Relaxed structures from a DFT study of C on Te's site beside a vacancy of Te in the same plane in free-standing monolayer 2H-MoTe2

They can include metastable forms and reference structures, such as a clean host or a free molecule. Learned potentials proposed many of the starting structures, and made any amorphous part.

A slab (CMo36Te70, charge -1, net moment 1 μB), relaxed in HSE06:
107
Lattice="21.0747 0 0 -10.5374 18.2512 0 0 0 20" pbc="T T F"
Te 0.009 1.986 7.951
Te -1.784 5.072 8.13
Te 3.552 2.014 8.312
Te 17.571 2.026 8.301
Te 1.719 5.099 8.286
Te -3.53 8.134 8.327
Te 0.007 8.104 8.339
Te 7.039 2.033 8.436
Te 14.056 2.033 8.431
Te 5.242 5.083 8.432
Te 15.804 5.083 8.359
Te 3.504 8.102 8.443
Te 14.038 8.113 8.437
Te -5.272 11.156 8.432
Te -1.746 11.171 8.413
Te 1.766 11.154 8.442
Te -7.015 14.184 8.426
Te -3.498 14.197 8.435
Te 0.016 14.204 8.449
Te 10.531 14.185 8.425
Te -8.766 17.214 8.353
Te -5.234 17.223 8.391
Te -1.736 17.242 8.448
Te 5.265 17.238 8.42
Te 8.766 17.229 8.352
Te 10.544 2.037 8.465
Te 8.768 5.076 8.477
Te 12.285 5.074 8.455
Te 7.013 8.109 8.48
Te 10.525 8.11 8.481
Te 5.267 11.145 8.482
Te 8.77 11.146 8.479
Te 12.285 11.151 8.461
Te 3.52 14.195 8.47
Te 7.023 14.192 8.462
Te 1.766 17.243 8.458
Mo -1.531 3.032 9.902
Mo -0.009 0.172 10.024
Mo 1.608 2.963 9.954
Mo -0.144 5.996 10.008
Mo -3.4 6.085 10.027
Mo 3.519 0.007 10.128
Mo 17.598 0.041 10.146
Mo 15.88 3.061 10.146
Mo -1.757 9.089 10.137
Mo 10.548 0.007 10.245
Mo 14.076 0.014 10.226
Mo 5.228 3.037 10.178
Mo 8.774 3.041 10.248
Mo 12.317 3.05 10.238
Mo 3.42 6.042 10.183
Mo 14.075 6.084 10.206
Mo -5.246 9.104 10.193
Mo 1.728 9.096 10.196
Mo 12.299 9.125 10.248
Mo -7.02 12.169 10.229
Mo -3.507 12.161 10.211
Mo 0.004 12.162 10.221
Mo 10.532 12.179 10.245
Mo -5.266 15.218 10.207
Mo -1.749 15.21 10.23
Mo 1.763 15.216 10.247
Mo 5.282 15.235 10.24
Mo 8.805 15.249 10.2
Mo 12.286 15.218 10.183
Mo -3.517 18.249 10.213
Mo 6.988 6.075 10.253
Mo 10.537 6.08 10.261
Mo 5.245 9.105 10.259
Mo 8.77 9.122 10.271
Mo 3.506 12.16 10.254
Mo 7.025 12.172 10.263
C -0.035 2.079 10.735
Te 17.827 2.18 11.822
Te 1.48 4.905 11.846
Te 3.339 2.052 11.867
Te 15.974 5.086 11.905
Te -0.074 7.946 11.897
Te -3.437 8.009 11.931
Te -8.847 17.352 11.878
Te 8.859 17.384 11.916
Te 6.968 2.029 11.996
Te 10.552 2.038 12.027
Te 14.144 2.065 11.981
Te 5.166 5.038 11.99
Te 8.759 5.064 12.036
Te 12.341 5.073 12.022
Te 3.439 8.047 11.999
Te 6.996 8.094 12.049
Te 10.546 8.109 12.045
Te 14.091 8.097 12.003
Te -5.249 11.124 11.995
Te -1.753 11.093 11.968
Te 1.73 11.106 12.01
Te 5.256 11.144 12.042
Te 8.784 11.165 12.047
Te 12.303 11.164 12.026
Te -7.035 14.226 11.992
Te -3.519 14.19 11.999
Te 0 14.184 12.018
Te 3.527 14.206 12.028
Te 7.058 14.246 12.015
Te 10.547 14.244 12.003
Te -1.765 17.243 12.013
Te -5.31 17.263 11.974
Te 1.784 17.256 12.024
Te 5.34 17.302 11.992

A slab (CMo36Te70, charge -1, net moment 3 μB), relaxed in HSE06:
107
Lattice="21.0747 0 0 -10.5374 18.2512 0 0 0 20" pbc="T T F"
Te 0.034 1.954 7.956
Te 1.793 5.062 8.231
Te 3.548 2.009 8.348
Te 17.538 1.998 8.276
Te 15.761 5.061 8.323
Te -3.534 8.179 8.314
Te 0.008 8.198 8.287
Te -8.737 17.188 8.325
Te 7.046 2.024 8.428
Te -1.754 5.083 8.366
Te 5.271 5.063 8.412
Te 12.274 5.064 8.444
Te 12.288 11.145 8.447
Te -5.274 11.175 8.419
Te -1.751 11.185 8.435
Te 1.769 11.185 8.422
Te -7.008 14.181 8.432
Te -3.495 14.205 8.428
Te 0.014 14.214 8.442
Te 7.017 14.18 8.442
Te 10.533 14.177 8.413
Te -5.225 17.221 8.387
Te 5.255 17.224 8.409
Te 8.756 17.218 8.362
Te 10.543 2.03 8.457
Te 14.058 2.03 8.459
Te 8.773 5.067 8.481
Te 3.497 8.092 8.462
Te 7.015 8.101 8.462
Te 10.525 8.103 8.464
Te 14.045 8.105 8.459
Te 5.265 11.141 8.463
Te 8.771 11.138 8.476
Te 3.517 14.198 8.472
Te -1.734 17.242 8.458
Te 1.762 17.242 8.45
Mo -1.577 2.87 9.927
Mo 0.04 0.122 10.01
Mo 1.596 2.976 9.98
Mo 0.088 6.133 9.988
Mo 17.493 6.141 10.043
Mo 17.562 0.043 10.145
Mo -7.017 18.224 10.13
Mo 7.016 0.002 10.216
Mo 10.558 0.01 10.247
Mo 5.259 3.037 10.18
Mo 8.777 3.022 10.247
Mo 12.293 3.054 10.239
Mo 15.902 3.069 10.158
Mo 3.447 5.978 10.169
Mo 14.068 6.035 10.206
Mo 6.986 6.076 10.245
Mo -5.231 9.145 10.192
Mo -1.76 9.096 10.153
Mo 1.699 9.146 10.183
Mo 5.264 9.11 10.244
Mo 12.28 9.126 10.239
Mo -3.527 12.185 10.214
Mo 0.023 12.187 10.221
Mo 3.511 12.155 10.245
Mo 7.014 12.17 10.25
Mo 10.543 12.175 10.233
Mo 14.051 12.16 10.225
Mo -5.252 15.223 10.207
Mo -1.748 15.205 10.233
Mo 1.753 15.225 10.245
Mo 5.293 15.229 10.232
Mo 8.794 15.22 10.188
Mo 12.283 15.221 10.175
Mo 3.536 18.236 10.226
Mo 10.546 6.084 10.255
Mo 8.77 9.103 10.258
C -0.013 1.998 10.731
Te 3.355 2.037 11.851
Te 17.786 2.127 11.878
Te 1.547 4.917 11.883
Te -0.039 8.013 11.923
Te 3.435 8.037 11.947
Te -3.473 8.051 11.947
Te -8.832 17.328 11.894
Te 8.858 17.362 11.879
Te 6.978 2.024 12.007
Te 10.549 2.033 12.036
Te 14.137 2.056 11.964
Te 5.19 5.031 11.997
Te 8.762 5.061 12.023
Te 12.325 5.069 12.03
Te 15.919 5.07 11.957
Te 6.997 8.092 12.044
Te 10.542 8.107 12.043
Te 14.089 8.093 11.971
Te -5.259 11.145 12.006
Te -1.754 11.12 11.96
Te 1.741 11.129 12.015
Te 5.258 11.138 12.036
Te 8.783 11.158 12.024
Te 12.299 11.158 12.023
Te -7.036 14.223 11.979
Te -3.518 14.2 12.011
Te 0.003 14.194 12.027
Te 3.529 14.205 12.015
Te 7.056 14.23 12.013
Te 10.545 14.234 11.993
Te -1.762 17.244 12.009
Te -5.303 17.257 11.982
Te 1.782 17.252 12.032
Te 5.332 17.281 11.997

A slab (CMo36Te70, charge -1, net moment 1 μB), relaxed in HSE06:
107
Lattice="21.0747 0 0 -10.5374 18.2512 0 0 0 20" pbc="T T F"
Te 0.019 1.985 7.97
Te 17.556 2.025 8.237
Te -1.781 5.12 8.169
Te 1.774 5.07 8.221
Te 3.56 2.009 8.305
Te 15.761 5.065 8.288
Te -3.533 8.165 8.294
Te 0.006 8.158 8.289
Te -8.745 17.194 8.311
Te 8.755 17.211 8.325
Te 7.05 2.025 8.412
Te 10.546 2.031 8.443
Te 14.061 2.032 8.426
Te 5.259 5.068 8.41
Te 12.274 5.065 8.426
Te 3.504 8.092 8.427
Te 14.037 8.104 8.42
Te 12.286 11.144 8.432
Te -5.272 11.169 8.398
Te -1.748 11.184 8.392
Te 1.768 11.169 8.411
Te -7.008 14.179 8.402
Te -3.494 14.202 8.409
Te 0.018 14.209 8.428
Te 7.016 14.177 8.427
Te 10.531 14.178 8.401
Te -5.226 17.221 8.372
Te -1.73 17.242 8.433
Te 1.767 17.242 8.433
Te 5.267 17.235 8.399
Te 8.771 5.068 8.46
Te 7.014 8.1 8.451
Te 10.521 8.102 8.451
Te 5.264 11.137 8.456
Te 8.769 11.137 8.456
Te 3.521 14.197 8.451
Mo -1.632 3.022 9.86
Mo 0.003 0.103 9.986
Mo 1.63 2.971 9.953
Mo -0.007 6.032 9.951
Mo 17.541 6.073 9.981
Mo 17.598 0.066 10.116
Mo 15.92 3.066 10.118
Mo -1.761 9.111 10.118
Mo -7.02 18.244 10.107
Mo 7.025 0 10.196
Mo 10.558 0.006 10.227
Mo 14.077 0.001 10.204
Mo 5.248 3.025 10.16
Mo 8.778 3.029 10.229
Mo 12.308 3.054 10.218
Mo 3.423 6.005 10.154
Mo 14.076 6.047 10.177
Mo 6.991 6.074 10.231
Mo 10.541 6.079 10.238
Mo -5.25 9.128 10.16
Mo 1.724 9.117 10.163
Mo 5.255 9.097 10.232
Mo 8.768 9.11 10.245
Mo 12.286 9.118 10.219
Mo -7.021 12.165 10.202
Mo -3.513 12.173 10.188
Mo 0.01 12.172 10.198
Mo 3.507 12.159 10.229
Mo 7.021 12.168 10.236
Mo 10.536 12.171 10.217
Mo -8.782 15.22 10.153
Mo -5.26 15.216 10.185
Mo -1.747 15.209 10.212
Mo 1.764 15.223 10.227
Mo 5.295 15.229 10.215
Mo 8.787 15.235 10.17
C -0.038 2.028 10.589
Te 3.359 2.037 11.848
Te 17.831 2.182 11.849
Te 1.505 4.9 11.846
Te 14.159 2.066 11.942
Te 15.949 5.065 11.91
Te -3.467 8.012 11.881
Te -0.056 7.966 11.86
Te -1.756 11.108 11.947
Te -8.84 17.334 11.861
Te 8.851 17.371 11.875
Te 6.979 2.023 11.985
Te 10.557 2.034 12.012
Te 5.176 5.031 11.968
Te 8.763 5.06 12.013
Te 12.338 5.07 12.004
Te 3.435 8.036 11.954
Te 6.997 8.09 12.03
Te 10.544 8.106 12.024
Te 14.092 8.089 11.958
Te -5.253 11.132 11.974
Te 1.734 11.112 11.988
Te 5.255 11.135 12.016
Te 8.784 11.158 12.017
Te 12.303 11.156 11.999
Te -7.034 14.22 11.964
Te -3.517 14.193 11.983
Te 0.004 14.188 12
Te 3.532 14.207 12.002
Te 7.056 14.233 11.997
Te 10.545 14.238 11.968
Te -1.759 17.242 11.993
Te -5.305 17.257 11.953
Te 1.79 17.255 12.01
Te 5.35 17.303 11.963

A slab (CMo36Te70, charge -2), relaxed in r2SCAN+rVV10:
107
Lattice="21.2375 0 0 -10.6187 18.3922 0 0 0 20" pbc="T T F"
Te 0.015 1.988 7.909
Te -1.804 5.068 8.127
Te 3.576 2.038 8.335
Te 17.713 2.06 8.323
Te 1.711 5.129 8.342
Te 14.164 2.055 8.441
Te 15.937 5.147 8.393
Te -0.003 8.128 8.388
Te -3.558 8.167 8.372
Te -1.764 11.246 8.438
Te -8.844 17.347 8.381
Te -5.284 17.358 8.417
Te 5.312 17.38 8.438
Te 8.845 17.371 8.372
Te 7.091 2.046 8.461
Te 10.623 2.051 8.487
Te 5.28 5.121 8.453
Te 8.835 5.114 8.506
Te 12.383 5.117 8.486
Te 3.521 8.165 8.469
Te 7.059 8.174 8.516
Te 10.603 8.176 8.514
Te 14.143 8.181 8.465
Te -5.313 11.235 8.465
Te 1.77 11.229 8.475
Te 5.3 11.234 8.512
Te 8.833 11.236 8.512
Te 12.379 11.24 8.496
Te -7.071 14.293 8.455
Te -3.53 14.303 8.465
Te 0.012 14.307 8.477
Te 3.544 14.304 8.496
Te 7.074 14.309 8.489
Te 10.61 14.296 8.455
Te -1.753 17.372 8.473
Te 1.78 17.376 8.484
Mo -1.47 3.025 9.923
Mo -0.003 0.219 10.048
Mo 1.598 2.957 9.979
Mo -0.223 6.014 10.063
Mo -3.387 6.102 10.066
Mo 3.541 0.012 10.157
Mo 14.189 0.021 10.25
Mo 17.738 0.044 10.167
Mo 5.277 3.066 10.209
Mo 15.97 3.12 10.166
Mo 3.468 6.099 10.217
Mo 14.185 6.144 10.243
Mo -5.29 9.168 10.232
Mo -1.778 9.153 10.172
Mo 1.731 9.154 10.236
Mo -3.533 12.249 10.248
Mo -5.311 15.336 10.242
Mo 12.381 15.325 10.219
Mo 8.871 15.365 10.234
Mo -3.547 18.387 10.245
Mo 10.627 0.006 10.274
Mo 8.842 3.059 10.28
Mo 12.411 3.067 10.266
Mo 7.038 6.116 10.286
Mo 10.617 6.127 10.296
Mo 5.271 9.181 10.296
Mo 8.833 9.196 10.31
Mo 12.392 9.198 10.288
Mo -0.005 12.25 10.257
Mo -7.071 12.264 10.268
Mo 3.525 12.255 10.29
Mo 7.071 12.272 10.299
Mo 10.61 12.276 10.284
Mo -1.764 15.326 10.263
Mo 1.773 15.331 10.279
Mo 5.317 15.36 10.27
C -0.016 2.101 10.841
Te 17.974 2.234 11.81
Te 3.356 2.078 11.903
Te 1.496 4.934 11.871
Te 16.108 5.133 11.945
Te -0.093 7.985 11.946
Te -8.929 17.495 11.912
Te 8.939 17.536 11.947
Te 7.02 2.042 12.035
Te 14.257 2.087 12.015
Te 5.207 5.074 12.033
Te -3.457 8.047 11.973
Te 3.458 8.105 12.047
Te -5.287 11.206 12.039
Te -1.771 11.169 12.012
Te -7.09 14.338 12.038
Te -3.548 14.299 12.039
Te 10.625 14.359 12.046
Te -5.362 17.402 12.011
Te 5.391 17.451 12.023
Te 10.635 2.051 12.064
Te 8.825 5.099 12.076
Te 12.437 5.108 12.059
Te 7.041 8.156 12.087
Te 10.623 8.172 12.088
Te 14.197 8.163 12.053
Te 1.735 11.186 12.052
Te 5.289 11.235 12.086
Te 8.844 11.256 12.091
Te 12.396 11.255 12.07
Te -0.003 14.292 12.057
Te 3.552 14.321 12.067
Te 7.107 14.367 12.055
Te -1.781 17.375 12.051
Te 1.802 17.393 12.056

A slab (CMo36Te70, charge -2, net moment 2 μB), relaxed in r2SCAN+rVV10:
107
Lattice="21.2375 0 0 -10.6187 18.3922 0 0 0 20" pbc="T T F"
Te 0.025 1.963 7.926
Te 1.813 5.101 8.246
Te 17.692 2.049 8.319
Te 15.872 5.114 8.341
Te -3.558 8.221 8.347
Te 0.003 8.217 8.326
Te 3.565 2.036 8.359
Te 7.094 2.04 8.441
Te -1.777 5.078 8.422
Te 5.318 5.111 8.422
Te -5.312 11.257 8.445
Te 1.78 11.259 8.446
Te 10.616 14.296 8.436
Te -8.82 17.33 8.351
Te -5.275 17.358 8.403
Te 5.312 17.374 8.424
Te 8.847 17.376 8.383
Te 10.619 2.045 8.469
Te 14.158 2.047 8.458
Te 8.844 5.107 8.492
Te 12.369 5.109 8.467
Te 3.527 8.163 8.464
Te 7.072 8.173 8.481
Te 10.608 8.175 8.486
Te 14.154 8.176 8.48
Te 5.308 11.238 8.482
Te 8.841 11.237 8.496
Te 12.385 11.24 8.474
Te -1.764 11.254 8.456
Te -7.065 14.297 8.453
Te -3.524 14.311 8.45
Te 0.013 14.316 8.46
Te 3.547 14.312 8.484
Te 7.079 14.309 8.465
Te -1.752 17.372 8.47
Te 1.777 17.374 8.467
Mo 0.058 0.185 10.047
Mo -1.475 2.853 9.993
Mo 1.586 2.994 9.993
Mo 0.09 6.126 10.026
Mo 17.606 6.171 10.086
Mo 7.069 0.001 10.235
Mo 17.711 0.048 10.167
Mo 5.303 3.072 10.198
Mo 15.964 3.126 10.181
Mo 3.499 6.049 10.188
Mo 14.174 6.095 10.237
Mo -5.269 9.214 10.225
Mo -1.774 9.154 10.186
Mo 1.72 9.198 10.21
Mo -3.548 12.273 10.243
Mo 0.018 12.272 10.246
Mo -5.294 15.345 10.233
Mo 8.873 15.347 10.22
Mo 12.379 15.333 10.209
Mo -7.074 18.372 10.151
Mo 3.565 18.387 10.243
Mo 10.633 0.009 10.265
Mo 8.842 3.047 10.265
Mo 12.383 3.068 10.258
Mo 7.049 6.125 10.264
Mo 10.62 6.134 10.279
Mo 5.299 9.186 10.266
Mo 8.839 9.187 10.285
Mo 12.378 9.203 10.27
Mo -7.072 12.26 10.256
Mo 3.536 12.255 10.268
Mo 7.071 12.276 10.276
Mo 10.624 12.278 10.265
Mo -1.761 15.322 10.256
Mo 1.768 15.338 10.266
Mo 5.329 15.358 10.255
C 0.023 2.035 10.893
Te 3.369 2.067 11.876
Te 17.92 2.181 11.868
Te 1.602 4.945 11.916
Te -0.037 8.039 11.948
Te -8.903 17.474 11.932
Te 8.949 17.52 11.915
Te 7.026 2.042 12.031
Te 14.229 2.07 12
Te 5.239 5.078 12.021
Te 16.022 5.109 12.007
Te -3.5 8.101 11.985
Te 3.47 8.102 11.987
Te 14.196 8.162 12.012
Te -5.295 11.233 12.043
Te -1.765 11.195 11.996
Te 1.755 11.206 12.041
Te -7.086 14.34 12.019
Te -3.543 14.311 12.041
Te 3.556 14.32 12.046
Te 7.111 14.357 12.043
Te 10.628 14.352 12.034
Te -5.35 17.4 12.01
Te -1.779 17.378 12.037
Te 5.383 17.43 12.023
Te 10.624 2.046 12.061
Te 8.828 5.099 12.052
Te 12.413 5.106 12.055
Te 7.05 8.159 12.069
Te 10.622 8.174 12.074
Te 5.299 11.231 12.063
Te 8.849 11.254 12.06
Te 12.396 11.252 12.058
Te 0.003 14.3 12.054
Te 1.797 17.386 12.053

A slab (CMo36Te70, charge -2, net moment 4 μB), relaxed in r2SCAN+rVV10:
107
Lattice="21.2375 0 0 -10.6187 18.3922 0 0 0 20" pbc="T T F"
Te 0.068 1.978 7.909
Te 17.679 2.019 8.264
Te 1.789 5.087 8.293
Te 15.872 5.107 8.326
Te -3.556 8.258 8.323
Te 0.008 8.255 8.316
Te -8.801 17.315 8.332
Te 3.566 2.035 8.384
Te -5.313 11.271 8.435
Te -7.056 14.294 8.448
Te -3.517 14.322 8.45
Te 10.611 14.288 8.434
Te -5.269 17.362 8.411
Te 5.309 17.367 8.438
Te 8.836 17.361 8.397
Te 7.097 2.043 8.458
Te 10.626 2.048 8.486
Te 14.181 2.052 8.495
Te -1.788 5.106 8.455
Te 5.299 5.108 8.453
Te 8.833 5.107 8.518
Te 12.362 5.104 8.467
Te 3.514 8.153 8.499
Te 7.059 8.166 8.499
Te 10.601 8.168 8.493
Te 14.157 8.169 8.487
Te 5.299 11.228 8.497
Te 8.831 11.228 8.508
Te 12.382 11.234 8.47
Te -1.761 11.275 8.463
Te 1.781 11.269 8.458
Te 0.018 14.329 8.47
Te 3.545 14.314 8.506
Te 7.063 14.292 8.463
Te -1.746 17.381 8.487
Te 1.781 17.381 8.478
Mo -1.599 2.825 9.934
Mo 0.068 0.17 10.022
Mo 1.57 2.954 10.034
Mo 0.07 6.197 10.038
Mo 17.57 6.217 10.065
Mo 17.691 0.087 10.173
Mo 5.31 3.068 10.224
Mo 16.058 3.116 10.178
Mo 3.472 6.038 10.223
Mo 14.176 6.07 10.232
Mo -5.259 9.231 10.216
Mo -1.772 9.166 10.184
Mo 1.703 9.216 10.228
Mo -3.555 12.287 10.242
Mo -5.289 15.344 10.235
Mo 8.851 15.317 10.218
Mo 12.385 15.322 10.2
Mo -7.074 18.363 10.157
Mo 7.07 0.005 10.251
Mo 10.645 0.013 10.282
Mo 8.845 3.042 10.285
Mo 12.389 3.084 10.273
Mo 7.033 6.126 10.289
Mo 10.627 6.132 10.291
Mo 5.294 9.185 10.288
Mo 8.834 9.176 10.296
Mo 12.373 9.201 10.269
Mo -7.073 12.258 10.251
Mo 0.023 12.287 10.257
Mo 3.535 12.254 10.285
Mo 7.059 12.272 10.287
Mo 10.625 12.272 10.264
Mo -1.759 15.325 10.266
Mo 1.766 15.351 10.282
Mo 5.339 15.354 10.269
Mo 3.571 18.375 10.26
C 0.009 1.98 10.828
Te 3.382 2.051 11.896
Te 1.537 4.94 11.922
Te -8.911 17.455 11.924
Te 8.944 17.512 11.886
Te 14.273 2.084 11.987
Te 17.954 2.182 11.952
Te 16.044 5.109 12
Te -3.504 8.122 11.984
Te -0.052 8.079 11.979
Te 3.453 8.107 12.005
Te 14.206 8.156 11.995
Te -5.299 11.239 12.041
Te -1.772 11.209 11.994
Te -7.086 14.335 12.015
Te -3.545 14.315 12.048
Te 10.626 14.347 12.027
Te -5.353 17.393 12.018
Te -1.775 17.38 12.048
Te 5.393 17.434 12.037
Te 7.034 2.037 12.055
Te 10.638 2.05 12.079
Te 5.226 5.071 12.05
Te 8.829 5.1 12.066
Te 12.423 5.11 12.072
Te 7.047 8.16 12.091
Te 10.626 8.174 12.083
Te 1.75 11.22 12.06
Te 5.294 11.231 12.084
Te 12.397 11.249 12.057
Te 8.849 11.251 12.063
Te 0.002 14.31 12.069
Te 3.557 14.326 12.057
Te 7.108 14.346 12.061
Te 1.803 17.393 12.076

A slab (CMo36Te70, charge -2), relaxed in HSE06:
107
Lattice="21.0747 0 0 -10.5374 18.2512 0 0 0 20" pbc="T T F"
Te 0.024 1.972 7.929
Te -1.785 5.023 8.145
Te 3.56 2.014 8.326
Te 17.581 2.051 8.343
Te 1.704 5.092 8.338
Te 14.053 2.038 8.437
Te 5.245 5.084 8.445
Te 15.81 5.107 8.394
Te -3.529 8.096 8.378
Te 0 8.062 8.386
Te -1.749 11.155 8.435
Te 10.532 14.189 8.45
Te -8.772 17.216 8.383
Te -5.238 17.22 8.411
Te 5.273 17.248 8.436
Te 8.777 17.245 8.37
Te 7.039 2.029 8.456
Te 10.542 2.035 8.48
Te 8.771 5.076 8.496
Te 12.289 5.078 8.483
Te 3.5 8.104 8.462
Te 7.01 8.114 8.507
Te 10.525 8.115 8.507
Te 14.035 8.119 8.461
Te -5.269 11.144 8.463
Te 1.76 11.141 8.472
Te 5.265 11.15 8.504
Te 8.769 11.153 8.503
Te 12.286 11.156 8.492
Te -7.015 14.182 8.452
Te -3.5 14.189 8.462
Te 0.015 14.194 8.472
Te 3.52 14.194 8.49
Te 7.027 14.205 8.489
Te -1.737 17.236 8.466
Te 1.768 17.242 8.481
Mo -1.436 2.996 9.938
Mo -0.001 0.21 10.043
Mo 1.612 2.938 9.969
Mo 3.525 0.009 10.147
Mo -3.372 6.047 10.067
Mo -0.204 5.969 10.059
Mo 14.082 0.022 10.24
Mo 17.601 0.036 10.163
Mo 5.237 3.044 10.195
Mo 15.829 3.103 10.164
Mo 3.451 6.055 10.204
Mo 14.075 6.103 10.234
Mo -5.252 9.094 10.225
Mo -1.759 9.081 10.165
Mo 1.725 9.08 10.225
Mo -3.503 12.151 10.237
Mo -0.003 12.154 10.245
Mo -5.267 15.217 10.231
Mo 12.287 15.206 10.21
Mo 8.815 15.255 10.224
Mo -3.517 18.242 10.231
Mo 10.544 0.006 10.261
Mo 8.777 3.038 10.265
Mo 12.313 3.04 10.254
Mo 6.99 6.071 10.27
Mo 10.534 6.083 10.282
Mo 5.237 9.113 10.281
Mo 8.77 9.129 10.294
Mo 12.298 9.129 10.276
Mo -7.014 12.169 10.257
Mo 3.504 12.161 10.276
Mo 7.022 12.178 10.285
Mo 10.529 12.184 10.272
Mo -1.747 15.207 10.251
Mo 1.763 15.21 10.266
Mo 5.276 15.244 10.259
C -0.003 2.094 10.841
Te 17.822 2.213 11.794
Te 3.342 2.057 11.888
Te 1.505 4.896 11.854
Te 15.97 5.095 11.939
Te -0.085 7.924 11.931
Te -8.853 17.36 11.895
Te 8.872 17.404 11.938
Te 6.968 2.026 12.011
Te 10.55 2.034 12.044
Te 14.137 2.069 12.004
Te 5.174 5.038 12.012
Te 12.338 5.069 12.038
Te -3.429 7.984 11.958
Te 3.441 8.045 12.028
Te 14.085 8.103 12.038
Te -5.244 11.117 12.022
Te -1.754 11.082 11.996
Te 1.727 11.099 12.03
Te -7.032 14.227 12.02
Te -3.517 14.187 12.019
Te 0 14.18 12.038
Te 3.527 14.209 12.048
Te 10.547 14.249 12.03
Te 7.058 14.259 12.031
Te -1.765 17.24 12.031
Te -5.312 17.265 11.994
Te 1.788 17.257 12.034
Te 5.346 17.314 12.01
Te 8.758 5.061 12.055
Te 6.993 8.095 12.064
Te 10.543 8.111 12.068
Te 5.254 11.15 12.064
Te 8.78 11.171 12.071
Te 12.302 11.17 12.05

A slab (CMo36Te70, charge -2, net moment 2 μB), relaxed in HSE06:
107
Lattice="21.0747 0 0 -10.5374 18.2512 0 0 0 20" pbc="T T F"
Te 0.023 1.976 7.936
Te 17.556 2.017 8.296
Te -1.765 5.078 8.275
Te 1.783 5.063 8.259
Te 15.768 5.062 8.332
Te 0.006 8.146 8.337
Te -3.523 8.163 8.339
Te 3.541 2.014 8.364
Te 5.268 5.069 8.436
Te -5.269 11.172 8.442
Te -1.747 11.178 8.447
Te 10.533 14.181 8.437
Te -8.758 17.206 8.359
Te -5.233 17.224 8.409
Te 5.265 17.229 8.427
Te 8.774 17.232 8.383
Te 7.044 2.023 8.45
Te 10.544 2.026 8.478
Te 14.06 2.025 8.471
Te 8.776 5.065 8.502
Te 12.28 5.062 8.468
Te 3.503 8.095 8.471
Te 7.018 8.103 8.489
Te 10.527 8.104 8.489
Te 14.047 8.105 8.472
Te 5.266 11.142 8.491
Te 8.772 11.142 8.501
Te 12.291 11.148 8.476
Te 1.766 11.168 8.453
Te -7.012 14.189 8.454
Te -3.496 14.203 8.454
Te 0.015 14.206 8.467
Te 3.52 14.195 8.495
Te 7.023 14.187 8.468
Te -1.736 17.239 8.479
Te 1.763 17.237 8.471
Mo -1.54 2.93 9.929
Mo 0.026 0.191 10.035
Mo 1.573 2.962 9.991
Mo 0.025 6.037 10.007
Mo 17.522 6.094 10.048
Mo 7.015 -0.001 10.237
Mo 17.571 0.05 10.157
Mo 5.262 3.042 10.199
Mo 15.896 3.078 10.168
Mo 3.456 6.004 10.191
Mo 14.08 6.041 10.222
Mo -5.237 9.137 10.208
Mo -1.759 9.103 10.171
Mo 1.718 9.122 10.207
Mo -7.017 12.165 10.247
Mo -3.516 12.177 10.235
Mo 0.016 12.176 10.244
Mo -5.255 15.226 10.23
Mo 8.801 15.222 10.214
Mo 12.278 15.215 10.201
Mo -7.018 18.231 10.15
Mo 3.538 18.235 10.242
Mo 10.558 0.006 10.266
Mo 8.78 3.02 10.267
Mo 12.298 3.047 10.257
Mo 6.993 6.074 10.266
Mo 10.547 6.082 10.276
Mo 5.261 9.107 10.268
Mo 8.774 9.107 10.283
Mo 12.286 9.122 10.261
Mo 3.508 12.154 10.269
Mo 7.017 12.174 10.275
Mo 10.542 12.178 10.259
Mo -1.746 15.203 10.255
Mo 1.755 15.22 10.267
Mo 5.293 15.234 10.254
C -0.023 2.051 10.822
Te 3.345 2.048 11.87
Te 17.809 2.16 11.87
Te 1.547 4.896 11.895
Te -3.467 8.025 11.945
Te -0.045 7.961 11.915
Te -8.85 17.345 11.907
Te 8.866 17.383 11.901
Te 6.976 2.023 12.025
Te 14.147 2.054 11.979
Te 5.188 5.034 12.013
Te 8.765 5.057 12.044
Te 12.337 5.066 12.042
Te 15.936 5.057 11.969
Te 3.441 8.037 11.986
Te 14.096 8.089 11.995
Te -5.252 11.138 12.022
Te -1.753 11.109 11.989
Te 1.737 11.112 12.033
Te 12.305 11.158 12.041
Te -7.036 14.228 12.004
Te -3.518 14.197 12.029
Te 0.003 14.187 12.046
Te 3.531 14.206 12.036
Te 7.058 14.239 12.035
Te 10.545 14.238 12.02
Te -1.763 17.242 12.029
Te -5.31 17.262 12.002
Te 1.786 17.25 12.049
Te 5.345 17.295 12.012
Te 10.553 2.03 12.054
Te 6.999 8.091 12.064
Te 10.547 8.106 12.064
Te 5.258 11.138 12.057
Te 8.784 11.16 12.05
